Computed values

monoclinic MgHgTeSe (Pm, No. 6) / r2SCAN / bulk modulus: 43 GPa
hexagonal YAu2In (P63/mmc, No. 194) / PBEsol / bulk modulus: 108 GPa
tetragonal Mg4RhNi (P4/mmm, No. 123) / PBEsol / bulk modulus: 66 GPa
hexagonal Ti4AuAsN2 (P-6m2, No. 187) / PBEsol / bulk modulus: 193 GPa